Formula, Case, Method, Remark, Result
"methylated a-SiO₂ representing SiOCH, with surface densities of 2.8 nm⁻² for Si-CH₃ and 1.4 nm⁻² for OH", "dicarbonyl(cyclopentadienyl)cobalt adsorbed on a full inhibitor layer of acetic acid (bound by AcOH + OH* → C2H3O2* + H2O; 0.7 per nm²), 1.45 nm² cell, gas at 10 Pa", transition-state theory on optB88-vdW//r2SCAN+rVV10, not checked against measurements; one patch of a glass that a learned potential made; the slab may have a lower form; with estimated vibrations, "log10(equilibrium coverage) of the molecularly adsorbed species at 250 °C, as a fraction of sites and with reactions neglected -5.1"
OH-terminated amorphous HfO₂ (6.7 OH nm⁻²), "(cyclopentadienyl)indium adsorbed on a full inhibitor layer of (dimethylamino)trimethylsilane (bound by SiMe3(NMe2) + H* → SiC3H9* + C2H7N; 2.5 per nm²), 1.19 nm² cell, gas at 10 Pa", transition-state theory on ωB97M-V//r2SCAN+rVV10, not checked against measurements; one patch of a glass that a learned potential made; with estimated vibrations, "log10(equilibrium coverage) of the molecularly adsorbed species at 250 °C, as a fraction of sites and with reactions neglected -5.5"
clean (110) surface of tungsten, "tetrakis(dimethylamido)molybdenum adsorbed on a full inhibitor layer of aniline (bound by aniline → C6H6N* + ½ H2; 2.7 per nm²), 1.48 nm² cell", transition-state theory on optB88-vdW//r2SCAN+rVV10, not checked against measurements; with estimated vibrations, Arrhenius activation energy of molecular desorption at 250 °C 0.88 eV; log10 of the molecular desorption rate constant in s⁻¹ at 150 °C 8.1; log10 of the molecular desorption rate constant in s⁻¹ at 250 °C 10.2; log10 of the molecular desorption rate constant in s⁻¹ at 350 °C 11.5
bare TiN(100) slab, "reaction [C6H6N]* + Ru(acac)2(CO)2 → [C6H6N]Ru(acac)2(CO)* + CO (Ru(acac)2(CO)2 = bis(acetylacetonato)dicarbonylruthenium) at a full inhibitor layer of aniline (bound by aniline → C6H6N* + ½ H2; 4.5 per nm²), less one molecule per cell,, 1.78 nm² cell, gas at 10 Pa", transition-state theory on rev-vdW-DF2//r2SCAN+rVV10, not checked against measurements; with estimated vibrations, "log10 of the net rate per site in s⁻¹ at 150 °C, ignoring competing reactions -31.3; log10 of the net rate per site in s⁻¹ at 250 °C, ignoring competing reactions -26.4; log10 of the net rate per site in s⁻¹ at 350 °C, ignoring competing reactions -22.9"
clean (111) surface of copper, "reaction [CH3S]* + Ru(tmm)(CO)3 → [CH3S]Ru(tmm)(CO)2* + CO (Ru(tmm)(CO)3 = tricarbonyl(trimethylenemethane)ruthenium) at a full inhibitor layer of methanethiol (bound by MeSH → CH3S* + ½ H2; 6.1 per nm²), less one molecule per cell,, 1.48 nm² cell, gas at 10 Pa", transition-state theory on rev-vdW-DF2//r2SCAN+rVV10, not checked against measurements; an unconfirmed saddle; with estimated vibrations, log10(k/s⁻¹) from the adsorbed state at 250 °C -4.4; log10 γ (γ = reaction probability per collision) at 250 °C -16.2
bare Ru(0001), "reaction [C8H20NSi]* + Ru(EtCp)2 → EtCp* + [C8H20NSi]Ru(EtCp)* (Ru(EtCp)2 = bis(ethylcyclopentadienyl)ruthenium) at a full inhibitor layer of (tert-butyl)(dimethylamino)dimethylsilane (bound by SiMe2(tBu)(NMe2) → SiC8H20N* + ½ H2; 1.9 per nm²), 1.57 nm² cell, gas at 10 Pa", transition-state theory on optB88-vdW//r2SCAN+rVV10, "not checked against measurements; from a constrained structure, not a true saddle; the final products' energy is unknown; with estimated vibrations", "log10 of the net rate per site in s⁻¹ at 150 °C, ignoring competing reactions -56.4; log10 of the net rate per site in s⁻¹ at 250 °C, ignoring competing reactions -45.9; log10 of the net rate per site in s⁻¹ at 350 °C, ignoring competing reactions -38.8"